Ag5InY6 (Cmmm)
functional: r2SCAN
real part of the dielectric function at 633 nm: -2.1
imaginary dielectric function ε_2(633 nm): 9.7

AgAu2In (Pmmn)
functional: r2SCAN
real part of the dielectric function at 633 nm: -13
imaginary dielectric function ε_2(633 nm): 12

AgCaLaSi3 (Fmmm)
functional: r2SCAN
real part of the dielectric function at 633 nm: 11
imaginary dielectric function ε_2(633 nm): 13

Mg2Ir (I4/mmm)
functional: r2SCAN
real part of the dielectric function at 633 nm: -6.7
imaginary dielectric function ε_2(633 nm): 15

Mo2NPtW (P4/mmm)
functional: r2SCAN
real part of the dielectric function at 633 nm: -2.6
imaginary dielectric function ε_2(633 nm): 19

Al3GaIrSr (Pmma)
functional: r2SCAN
real part of the dielectric function at 633 nm: 17
imaginary dielectric function ε_2(633 nm): 23

TiTa6W5 (Immm)
functional: r2SCAN
real part of the dielectric function at 633 nm: -1.2
imaginary dielectric function ε_2(633 nm): 16

VAlB4 (P6/mmm)
functional: r2SCAN
real part of the dielectric function at 633 nm: 3.4
imaginary dielectric function ε_2(633 nm): 22

Mo2Rh5Pt2 (C2/m)
functional: r2SCAN
real part of the dielectric function at 633 nm: -16
imaginary dielectric function ε_2(633 nm): 47

CoNiSc (Imma)
functional: r2SCAN
real part of the dielectric function at 633 nm: -7.1
imaginary dielectric function ε_2(633 nm): 26

Ga2MgSc2 (P4/mbm)
functional: r2SCAN
real part of the dielectric function at 633 nm: -5.7
imaginary dielectric function ε_2(633 nm): 17

B (P42/nnm)
functional: r2SCAN
real part of the dielectric function at 633 nm: 0.03
imaginary dielectric function ε_2(633 nm): 3.5

AlCV2 (R-3m)
functional: r2SCAN
real part of the dielectric function at 633 nm: 4.6
imaginary dielectric function ε_2(633 nm): 18

BGa2Rh6 (Fm-3m)
functional: r2SCAN
real part of the dielectric function at 633 nm: -0.55
imaginary dielectric function ε_2(633 nm): 35

AlBa2Ge (Amm2)
functional: r2SCAN
real part of the dielectric function at 633 nm: 6.6
imaginary dielectric function ε_2(633 nm): 13

BaRuZn2In (P4/mmm)
functional: r2SCAN
real part of the dielectric function at 633 nm: 7.3
imaginary dielectric function ε_2(633 nm): 11

AgNi3Y4 (Pmm2)
functional: r2SCAN
real part of the dielectric function at 633 nm: -2.7
imaginary dielectric function ε_2(633 nm): 18

ZrV3C (Pnma)
functional: r2SCAN
real part of the dielectric function at 633 nm: 3.1
imaginary dielectric function ε_2(633 nm): 24

CaCu2Y (Fm-3m)
functional: r2SCAN
real part of the dielectric function at 633 nm: -1.6
imaginary dielectric function ε_2(633 nm): 6.1

La2Pd (Pnma)
functional: r2SCAN
real part of the dielectric function at 633 nm: -7.9
imaginary dielectric function ε_2(633 nm): 17

COZr2 (R-3m)
functional: r2SCAN
real part of the dielectric function at 633 nm: -3.4
imaginary dielectric function ε_2(633 nm): 11

Zr2Ir4GaSi3 (P-4m2)
functional: r2SCAN
real part of the dielectric function at 633 nm: 8.4
imaginary dielectric function ε_2(633 nm): 15

AgGa2Y (Cmcm)
functional: r2SCAN
real part of the dielectric function at 633 nm: 0.19
imaginary dielectric function ε_2(633 nm): 22

Ta2Pd9Au (P4/mmm)
functional: r2SCAN
real part of the dielectric function at 633 nm: 6.2
imaginary dielectric function ε_2(633 nm): 42